Simulation summary

Crystal; System; Functional; Remark; Hf 4f7/2 binding energy shift relative to the substrate peak [eV]
(-111)-oriented monoclinic HfO₂ after surface hydroxylation (2.3 × 10¹⁴ terminal and 2.3 × 10¹⁴ bridging OH groups/cm²); "surface Hf atom (bonded to 6 O, and to N of the adsorbate; 1.5 Å below the adsorbate-free surface's top heavy atom) beside intact adsorbed HNEt2, at a coverage of 0.76/nm²"; HSE06 ΔSCF on r²SCAN+rVV10 geometries; "its lab check passed, but had no case like this; less sure for a transition metal in a compound"; 0.19